Computed values

compound; symmetry; theory; result
WS2 (0001)/NaF (100) stack; -; r2SCAN+rVV10; "separation work 0.256 J/m^2; shortest interatomic distance across the interface 3.05 Å; interface dipole (ID) 0.183 eV"
Hf5Sb4; I4/m; r2SCAN meta-GGA; net spin moment 0.0 Bohr magnetons per atom